Task: estimate the r2SCAN result for Nb3Cu2Se6 [Cmc21].
Answer: enthalpy of formation -0.83 eV atom⁻¹

Q: What does r2SCAN give for Sc2Ru3Ga3 [Pmmm]?
A: The shortest Ru–Ga distance is 2.62 Å, the shortest Sc–Ru distance is 2.66 Å and the shortest Sc–Ga distance is 2.76 Å.

Task: estimate the r2SCAN result for Zn2Cu5Mg [P4/mmm].
Answer: ε_2 at 3 eV excluding the intraband (Drude) term 9.6 and ε_2 at 5 eV excluding the intraband (Drude) term 5.5

Task: estimate the r2SCAN+rVV10 result for UBi3K3Te8 [R-3m].
Answer: enthalpy of formation -0.76 eV atom⁻¹